Computed values

- Ir(111), with a quarter layer of O in fcc hollows (2×2), N atom (bonded to H and 2 C, and to Ir of the surface) of intact adsorbed HNMe2, coverage 0.98 per nm²: PBEsol ΔSCF on r2SCAN+rVV10 geometries (remark: its lab check passed, but had no case like this) N 1s BE (vs. EF, one-point calibration to experiment) 399.93 eV
- Al substituting for Sc at the Σ5 (310)[001] symmetric tilt grain boundary in L12 Al3Sc, one antisite atom per 1.06 nm²: r2SCAN meta-GGA (remark: not checked against measurements) E_seg at the most stable segregation site, relative to a substitutional site in bulk Al3Sc (negative if bound) -0.94 eV
- clean Ru(0001), N atom (bonded to 2 C and Ta; one of 2 alike) of intact adsorbed Ta(NMe2)5, adsorbate coverage of 0.99 per nm²: r2SCAN on r2SCAN+rVV10 geometries (remark: at best metastable, as a reacted form is lower; the hole is probably overscreened in this small cell; a charge-transfer final state, so the main line may lie higher) Q_Bader of N (final state, incl. core-hole charge) -1.17 e, increase in the adsorbate's Bader electron population with the core hole (an overestimate of the charge transfer) 0.83
- OH⁻-mediated Ge–O bond scission in the GeO2 model cluster GeCl(OH)2-OGeH3 in water, extra explicit waters: 3, etchant: 1 M, mechanism: associative: r2SCAN-D4/SMD//B3LYP-D4 (remark: this method missed its lab check; the change with temperature is unreliable) log10 of the per-bond transition state theory rate in s⁻¹ at 80 °C in 1 M etchant 4.5
- low-density a-InGaZnO4 (ρ = 5.24 g/cm³), O atom (bonded to 2 In and 2 Zn at 1.89 to 2.38 Å), no defects, quench #3: r2SCAN meta-GGA (remark: such values missed their lab check; a learned potential made the glass) ¹⁷O quadrupolar coupling constant C_Q -2.21 MHz, electric-field-gradient (EFG) asymmetry η 0.86
- thermal ALD of CuAl2 on Al-terminated θ-CuAl2(001) from Cu(acac)2, then AlCl3, then H2, doses: 10 Pa for 2 s then 100 Pa for 10 s then 100 Pa for 10 s, with 5 s purges, acac: acetylacetonate: a mean-field microkinetic model on RPBE//rev-vdW-DF2 (worse than guessing on published processes) (remark: this model missed its lab check; the precursor already loosens a ligand as it lands; the model has no sink for the precursor's carbon, so any that stays limits growth; saturation is unsure, as dense layers rebuild the surface; no growth of CuAl2, with solid Al2O3 favoured; that may be false, as this functional puts deposition too far uphill; not yet steady) net Al gain per ALD cycle at a substrate temperature of 100 °C -0.017 atoms/nm², net Cu gain per ALD cycle at a substrate temperature of 100 °C 0.0060 atoms/nm², net Al gain per ALD cycle at a substrate temperature of 300 °C -0.075 atoms/nm², net Cu gain per ALD cycle at a substrate temperature of 300 °C 0.00 atoms/nm²
- gaseous Rh(OMe)2, name: dimethoxorhodium: CCSD(T)//ωB97X-D3(BJ) (remark: not checked against measurements) vertical ionization energy 8.62 eV, IP_ad (cation rearranges during geometry optimization) 6.93 eV, vertical electron affinity EA_v 1.05 eV, adiabatic EA (anion rearranges during geometry optimization) 1.72 eV, vertical detachment energy of the rearranged anion 2.29 eV
- F atom loss from gaseous InFI2 to form InI2: CCSD(T)//ωB97X-D3(BJ) (remark: not checked against measurements) BDE(0 K) 4.50 eV
- non-crystalline AlF3, reaction Al* + 3 F* + 2 H2(g) → Al vacancy + AlH2F(g) + 2 HF(g) at a top Al atom (originally bonded to 5 F), simulation cell with a 1.39 nm² cross-section parallel to the surface: r2SCAN+rVV10 (remark: this method missed its lab check on which materials etch; one site of one small amorphous model) net reaction energy per atom removed 7.86 eV
- isolated neutral Fe–Cd diatomic system, lowest state found, E_int/Vnn, with Vnn the nuclear repulsion energy: scalar-relativistic r2SCAN (remark: not checked against measurements) screening function φ(0.3 Å) 0.133, screening function φ(0.35 Å) 0.105, screening function φ(0.4 Å) 0.0833, screening function φ(0.45 Å) 0.0674, screening function φ(0.5 Å) 0.0551, screening function φ(0.6 Å) 0.0351
- reaction TiCp(NH)Cl* → TiCpCl* + NH* on N/Ti-terminated TiN(100): harmonic transition-state theory on optB88-vdW//rev-vdW-DF2 (remark: the same calculation in rev-vdW-DF2 missed its lab check on barriers) log₁₀ of the forward rate constant kf (s⁻¹) at 200 °C -12.6, log₁₀ of the forward rate constant kf (s⁻¹) at 300 °C -8.2, log₁₀ of the forward rate constant kf (s⁻¹) at 400 °C -5.0, 300 °C reverse rate constant per site at unit coverages, log10(k/s⁻¹) 6.7
- bare (-111) surface of monoclinic ZrO2, reaction Zr* + 4 Hhfac(g) → Zr vacancy holding 4 H + Zr(hfac)4(g) at a top Zr atom (originally bonded to 6 O), simulation cell with a 1.33 nm² cross-section parallel to the surface: HSE06-D3(BJ)//r2SCAN+rVV10 (remark: r2SCAN+rVV10 missed its lab check on which materials etch) net reaction energy per atom removed -2.45 eV
- Σ19 (116)[1-10] symmetrical tilt grain boundary in body-centered cubic iron: r2SCAN meta-GGA (remark: r2SCAN probably overstates its magnetism) distance from the centre of the largest interstitial void to the nearest atomic nucleus 1.90 angstrom
- cubic Sc2O3, point defect Na_i: HSE06 hybrid DFT (remark: this charge state isn't settled) d_min(Na–O), q = -1 2.19 angstrom
- the gas-phase dissociative electron attachment e⁻ + SbFCl2 → SbCl2⁻ + F: B2GP-PLYP-D3(BJ)//ωB97X-D3(BJ) (remark: not checked against measurements; a ground state's spin is unsure) 0 K thermochemical threshold energy 2.77 eV
- gas-phase dissociative electron attachment e⁻ + Zr(SMe)4 → Zr(SMe)3⁻ + SMe: r2SCAN-D4//ωB97X-D3(BJ) (remark: not checked against measurements) 0 K thermochemical threshold energy 2.60 eV